{"compound": "AgAlGeS4", "space_group": "P1", "method": "PBE0", "computed band gap [eV]": 1.92}
{"compound": "VNi2Ge", "space_group": "I4/mmm", "method": "r2SCAN meta-GGA", "remark": "doubtful: it includes the strain energy of another functional's geometry", "formation energy [eV per atom]": -0.21}
{"compound": "La2Si2O7", "space_group": "C2/m", "method": "MVS", "remark": "doubtful", "hole mass (harmonic mean over directions) [m_e]": 1.315}
{"compound": "AlB3P4", "space_group": "R3m", "method": "DFT (PBEsol)", "density of states within about 0.2 eV of the Fermi level [states/eV per atom]": 0.124}
{"compound": "InAsS", "space_group": "C2/m", "method": "M08-SO", "computed smallest direct gap [eV]": 3.912}
{"compound": "MoRu2", "space_group": "C2/m", "system": "+3% [100] uniaxial strain, lateral dimensions fixed", "method": "AM05", "computed band gap [eV]": 0.00}
{"compound": "ZrV2C2", "space_group": "Immm", "method": "DFT (PBEsol)", "density of states within about 0.2 eV of the Fermi level [states/eV per atom]": 0.367, "shear modulus (Hill average) [GPa]": 144.4, "Young's modulus (Hill average) [GPa]": 350.9, "Poisson's ratio (Hill average)": 0.215, "longitudinal speed of sound in a polycrystal [km/s]": 8.153, "transverse speed of sound in a polycrystal [km/s]": 4.912}
{"compound": "NaLiGeTeO6", "space_group": "R3", "system": "+1% biaxial strain parallel to (0001)", "method": "GW (G0W0 from r2SCAN)", "computed band gap [eV]": 6.01}